DFT results

Q: What does DFT (r2SCAN) give for Ti5S8 in P-3m1?
A: The magnetization M is 0.1 μB per atom.